Calculated properties

threefold-coordinated Si atom with one dangling bond and three C neighbours, near the interface between SiO<sub>2</sub> and the polar (0001) and (000-1) faces of 4H-SiC (model no. 3), 0.6 Å into the 4H-SiC from interface 1, the Si face, (0001), of 4H-SiC against SiO2, total charge 0, reaction: Si• + H2 → Si-H + H
functional: hybrid DFT (HSE06)
remark: one path at one site in one model; the released atom ends up bonded, not free; this method missed its lab check
energy of the transition state relative to the neutral dangling bond alone and H2 in the gas: 0.69 eV
energy of the final state relative to the neutral dangling bond alone and H2 in the gas: -1.52 eV
reaction energy from separated reactants to separated products: 0.66 eV

N dangling bond (backed by two Si) near the interface of Si<sub>3</sub>N<sub>4</sub> on the polar faces of Al<sub>0.25</sub>Ga<sub>0.75</sub>N, 5.5 Å into the amorphous Si3N4 from interface 1, the metal face, (0001), of Al0.25Ga0.75N against Si3N4, total charge 0, reaction: N• + H2 → N-H + H
functional: DFT (r2SCAN)
remark: one path at one site in one model; the released atom ends up bonded, not free; not checked against measurements
energy of the transition state relative to the neutral dangling bond alone and H2 in the gas: 1.13 eV
energy of the final state relative to the neutral dangling bond alone and H2 in the gas: 0.06 eV
reaction energy from separated reactants to separated products: 0.03 eV